First-principles data

Calculations on InGaPAs [Pmm2] with DFT (LDA) yield a lowest ω_opt(Γ) (< 0 if imaginary) of 64.59 cm⁻¹.
Calculations on Be2ZnBr6 [C222] with SevenNet-l3i5 (machine-learned potential) yield a lowest ω_opt(Γ) (< 0 if imaginary) of -39.09 cm⁻¹.